Formula & Space group & System & Method & Remark & Result \\
\hline
reaction Zr(CH3O)(MeCp)2(CH3)* → Zr(cyclo[C(CH2)CHCHCHCH])(CH3O)(MeCp)(CH3)* + H* on Si-terminated ZrSi2(021) (axes c < a < b) & - & - & RPBE//rev-vdW-DF2 & this method puts whole depositions too far uphill & reaction energy with each species adsorbed separately -0.15 eV \\
Al$_{3}$Ta & I4/mmm & D0₂₂ lattice strained normal to the (110) plane, in-plane lattice parameters held fixed & r2SCAN & - & dilatation at 1.2% applied strain in tension 1.2 %; dilatation at 3% applied strain in tension 3.0 %; dilatation at 6% applied strain in tension 6.0 %; dilatation at 9% applied strain in tension 9.0 %; dilatation at 12% applied strain in tension 12.0 %; dilatation at 15% applied strain in tension 15.0 % \\
wurtzite GaN & P63mc & Be on Ga's site next to Ca on Ga's site, net spin 0 μB at charge 0 and 1 μB at charge -1 & DD-r2SCAN & - & (0/-) charge transition level above the VBM 0.80 eV; (0/-) charge transition level below the CBM 2.89 eV \\
monoclinic HfO$_{2}$ (-111) surface after fluorination (18.3 × 10¹⁴ F atoms/cm²) & - & C atom (bonded to 3 H and Si; one of 3 alike) of intact adsorbed SiMe3(OMe), at a coverage of 0.76/nm² & PBEsol ΔSCF on r2SCAN+rVV10 geometries & its lab check passed, but had no case like this; the surface is metastable, as it has a lower form; a bond of the surface opens & E$_{B}$(C 1s) (adsorbate-free surface E$_{vac}$ = 0, calibrated to one experimental line) 290.82 eV \\
amorphous indium-zinc oxide (5:1 In:Zn) & - & In atom (bonded to 5 O; 3.03 Å from the defect) at interstitial H (charge -1; as a hydroxyl; nearest metals Zn at 2.3 Å, Zn at 2.6 Å, In at 2.7 Å, In at 2.7 Å and In at 3.0 Å) & HSE06 on r2SCAN geometries & such values missed their lab check, which had only other elements; a learned potential made the glass; it may ionize in a larger cell; metals trap two of the electrons, and in HSE06 such forms are almost never as stable as charge +1; includes a lasting rearrangement of the glass & ¹¹⁵In NQCC (C_Q) 326 MHz \\
dissociation of adsorbed Cp2MoH2 into adsorbed CpMoH2 and Cp on the Mo(110) surface bearing 4.6 H per square nanometre & - & 1.75 nm² of surface per periodic cell & RPBE//rev-vdW-DF2 & an adsorbate's ring lies on the surface, and has nearly left its metal & forward activation barrier from the adsorbed reactant 0.10 eV \\
wurtzite AlN & P6$_{3}$mc & nitrogen-yttrium pair (N$_{\mathrm{i}}$–Y$_{\mathrm{Al}}$), charge +2, C1 symmetry, atom: the defect's N, with 1 N, 1 Al and 1 Y as neighbours & r2SCAN & - & largest principal self-force constant with all other atoms frozen 88.0 eV/Å²; middle eigenvalue of the on-site force-constant matrix with all other atoms held fixed 11.4 eV/Å²; lowest eigenvalue of the single-atom Hessian (all other atoms frozen) 4.93 eV/Å² \\
gaseous GaMe2(OPh) & - & name: dimethyl(phenoxo)gallium & binary-encounter-Bethe (BEB) theory on G0W0 levels//ωB97X-D3(BJ) & not checked against measurements & σ$_{ion}$ (total, electron impact, 10 eV) 0.535 Å²; σ$_{ion}$ (total, electron impact, 12 eV) 1.60 Å²; σ$_{ion}$ (total, electron impact, 15 eV) 4.15 Å²; σ$_{ion}$ (total, electron impact, 20 eV) 9.65 Å²; σ$_{ion}$ (total, electron impact, 30 eV) 17.5 Å²; σ$_{ion}$ (total, electron impact, 50 eV) 24.0 Å² \\
(101) surface of α-cristobalite SiO$_{2}$ with 4.9 Q³ silanols/nm² & - & band of the umbrella of CH3 bonded to Si (3 modes per cell) at the reacting site before the step O-SiMe3* + BCl3 → O-BCl2* + SiMe3Cl (earlier: SiMe3(NMe2) binds at O-H and loses NMe2 as HNMe2), cell covering 1.6 square nanometres & PBEsol & not checked against measurements & IR intensity per cell with the field normal to the surface 21 km/mol \\
amorphous indium-zinc oxide (1:5 In:Zn) & - & O atom (bonded to 4 Zn; 3.36 Å from the defect) at an O vacancy (charge +2; the missing O was bonded to 1 In and 3 Zn; nearest metals Zn at 2.4 Å, Zn at 2.5 Å, Zn at 2.7 Å, Zn at 3.1 Å and In at 3.1 Å) & HSE06 on r2SCAN geometries & such values missed their lab check; a learned potential made the glass; includes a lasting rearrangement of the glass; the sign means little, as η is near 1 & NQCC C_Q for ¹⁷O -2.69 MHz \\
zinc-blende SiGe & - & platinum on the silicon site (Pt$_{\mathrm{Si}}$), an ordered alloy, charge +1, spin 1/2, about C3v symmetry, nucleus: Si with 4 Ge at 2.40 Å, 7.92 Å from the atom with the most spin, mean of 3 alike & HSE06 & sensitive to the k-mesh & Voronoi spin population of the atom 0.009 electrons; atomic p spin population ρ$_{p}$ (PAW sphere) 0.004 electrons \\
adsorbate-free Ni(111) & - & C atom (in C2H5S; bonded to 2 H, C and S) of reacted EtSH (split into C2H5S (on Ni) and H (on Ni)), at a coverage of 1.20/nm² & r2SCAN ΔSCF on r2SCAN+rVV10 geometries & not checked against measurements; other products may be lower & core-level C 1s binding-energy shift (relative to C bonded to 2 H, C and S in gaseous EtSH, after adding the adsorbate-free surface's work function) -1.69 eV; initial-state part of the C 1s shift (relative to C bonded to 2 H, C and S in gaseous EtSH, after adding the adsorbate-free surface's work function) 1.19 eV; final-state (screening) part of the C 1s shift (relative to C bonded to 2 H, C and S in gaseous EtSH, after adding the adsorbate-free surface's work function) -2.88 eV \\
MFM capacitor at 0 V (ferroelectric: Pca21 Hf$_{0.5}$Zr$_{0.5}$O$_{2}$ (111), both electrodes: Rh (111)) & - & 6 cation planes thick, ordered alloy, fcc Rh strained to fit the film, abrupt single-domain model, polarization counted from cubic fluorite, with 1/2 H added for each outermost cation at its top interface, polarized toward the top interface & PBEsol on r2SCAN+rVV10 geometries & not checked against measurements & change in conduction band offset at the top electrode relative to the stoichiometric interface 0.01 eV \\
TaSi$_{2}$ & P6$_{2}$22 & cadmium impurity atoms dissolved, chemical potentials bounded by the elemental phases or spontaneous vacancy formation, competing compounds not considered & optB86b-vdW on r2SCAN geometries & the same calculation in r2SCAN missed its lab check & Q (V_Si mechanism, equilibrium, Ta-rich, from the most stable site) 2.09 eV; activation energy for Si-vacancy-mediated diffusion at equilibrium under Si-rich conditions, referenced to the most stable site 2.77 eV \\
one I atom filling a single Si vacancy 0.7 Å beneath the Si/Ti-terminated (210) facet of TiSi & - & b < c < a setting, I moves off the lattice site on relaxation & r2SCAN+rVV10 on rescaled rev-vdW-DF2 geometries & the same calculation in rev-vdW-DF2 missed its lab check on pure metals & I-for-Si substitutional energy with μ(I) = E(HI, gas) − ½E(H$_{2}$, gas) and μ(Si) = E(solid Si) per atom 0.14 eV; energy of segregation from the corresponding site 5.0 Å deep to this site (negative if favorable) -3.94 eV \\
the gas-phase dissociative electron attachment e⁻ + BMe2(dmae) → BMe2⁻ + dmae & - & dmae: 2-dimethylaminoethoxo & ωB97M-V//ωB97X-D3(BJ) & not checked against measurements & E$_{th}$ (thermochemical, 0 K) 5.92 eV \\